Simulation summary

We ran PBEsol on Ti₂Te₃ (010) (C2/m, #12) (slab thickness = 3.7 Å) and found that its E_vac − E_CBM is 4.63 eV.
When a (100)-oriented film of ordered Cd₀.₅Hg₀.₅S (~10 Å thick ({110} of the parent cubic lattice), outermost S replaced by Se) is calculated with HSE06, the E_vac − E_CBM is 4.27 eV.